Computed values

Crystal	Symmetry	Theory	Result
magnesite (MgCO3)	R-3c	r2SCAN+rVV10	calculated band gap 5.81 eV
Mn6RhPt	P4/mmm	r²SCAN	density 9.18 g/cm³; energy above competing phases 9 meV/atom; cohesive energy 4.20 eV/atom; states at Fermi level 0.39 per eV per atom
rutile palladium dioxide	-	r²SCAN	volume 10.7 Å³/atom
LaAuO3	Pbcm	r²SCAN	formation energy -2.09 eV/atom